r2SCAN meta-GGA gives the (111) surface of ZrNbN [P4/nmm] a specific surface energy of 2.3 J/m2. r²SCAN+rVV10 predicts that the (112) CaMgAg surface [Pnma] has a specific surface energy of 0.9 J/m2. r²SCAN+rVV10 predicts that the (10$\bar{1}$) Ge$_4$SiSe$_6$ surface [Cc] has a specific surface energy of 0.2 J/m2. r2SCAN meta-GGA gives the (112) In$_2$SnTe surface [P$\bar{4}$m2] a specific surface energy of 0.4 J/m2. r2SCAN meta-GGA predicts that the (102) Ag$_2$GaAlS$_4$ surface [I$\bar{4}$] has a specific surface energy of 0.6 J/m2. r2SCAN meta-GGA predicts that the (311) surface of CaGa2O4 [Fd-3m] has a specific surface energy of 0.9 J/m2. r²SCAN+rVV10 gives the (013) ZnGaPbSb$_3$ surface [Imm2] a specific surface energy of 0.5 J/m2. r2SCAN meta-GGA predicts that the (100) surface of Ta4CN [C2/m] has a specific surface energy of 3.1 J/m2.